Simulation summary

| Crystal | Symmetry | Method | Reflectivity at 450 nm [%] | Reflectivity at 550 nm [%] | Reflectivity at 633 nm [%] | Reflectivity at 650 nm [%] |
|---|---|---|---|---|---|---|
| Ti₅Nb₂Mo₂ | #12 | r²SCAN | 54 | 55 | 59 | 60 |
| Y₅AgS₄ | #12 | r²SCAN | 41 | 55 | 60 | 61 |
| Au₄GaSn | #12 | r²SCAN | 68 | 69 | 69 | 70 |
| VWCrMn | #216 | r²SCAN | 60 | 59 | 59 | 59 |
| BaPt₄Bi₁₂ | #204 | r2SCAN+rVV10 | 57 | 62 | 62 | 62 |
| BaRhZnGa₂ | #123 | r²SCAN | 52 | 46 | 46 | 45 |
| LaNi₄Cu | #187 | r²SCAN | 55 | 60 | 64 | 64 |
| Mg₃Ga₄Al₇ | #12 | r²SCAN | 80 | 74 | 70 | 71 |
| La2ScCu3Ge4 | P-4m2 | r²SCAN | 52 | 53 | 50 | 51 |
| Zr₃Ir₄ | #148 | r²SCAN | 49 | 53 | 55 | 56 |
| Ba₂Pt₆AlP | #166 | r²SCAN | 50 | 49 | 48 | 48 |
| V₆CrGe | #38 | r²SCAN | 53 | 55 | 58 | 59 |
| Ca₃La₅Se₈ | #166 | r2SCAN+rVV10 | 9 | 16 | 16 | 16 |
| TiMo₃N₄ | #221 | r²SCAN | 69 | 75 | 78 | 78 |
| Ni₂CuZn | #139 | r²SCAN | 52 | 58 | 60 | 61 |
| VCu₂ | #191 | r²SCAN | 65 | 59 | 62 | 63 |
| Cu4Au4In | I4/m | r²SCAN | 57 | 58 | 73 | 77 |
| Rh4Ir | I4/m | r²SCAN | 77 | 82 | 81 | 81 |
| ZrZn₇ | #123 | r²SCAN | 65 | 59 | 63 | 63 |
| BaNi₂Ge | #166 | r²SCAN | 45 | 47 | 50 | 51 |
| Cu₅Au₆Zn | #71 | r²SCAN | 50 | 66 | 80 | 83 |
| BaMn2Ge2 | I4/mmm | r²SCAN | 44 | 48 | 48 | 48 |
| Pt₁₂CuSn₃ | #123 | r²SCAN | 60 | 62 | 62 | 62 |
| BaZn₂Sn₂ | #139 | r²SCAN | 55 | 57 | 58 | 59 |
| YNiZn2 | Cmcm | r²SCAN | 59 | 53 | 51 | 51 |
| EuIr₂Si₂ | #139 | r²SCAN | 39 | 43 | 48 | 50 |
| NbCo₂Cu | #123 | r²SCAN | 66 | 67 | 66 | 66 |
| ScNb₅Mo₆ | #71 | r²SCAN | 54 | 54 | 57 | 58 |
| PdAg4Au4 | I4/mmm | r²SCAN | 51 | 64 | 73 | 75 |
| Rh2IrIn3 | Cmmm | r²SCAN | 42 | 47 | 51 | 51 |
| Mg5TiZn6 | Cmmm | r²SCAN | 68 | 66 | 67 | 67 |
| Cu₃GeO₄ | #121 | r2SCAN+U | 10 | 10 | 8 | 8 |